## 4H-silicon carbide (P6_3mc), pair made of an aluminum-on-silicon substitution and a boron-on-carbon substitution, 4H polytype, charge +1, spin 1/2, on the hexagonal site of Si and the quasi-cubic site of C, about Cs symmetry, nucleus: Si with 3 C at 1.87 to 1.90 Å and 1 B at 1.93 Å, 1.93 Å from the atom with the most spin
PBEsol on HSE06 geometries results
remark: this charge is never the stable one; probably depends on the cell's size; the isotropic part lacks core polarization
isotropic ²⁹Si hyperfine parameter A_iso: 7.20 MHz
anisotropic ²⁹Si hyperfine constant b (A∥ = a + 2b): 0.33 MHz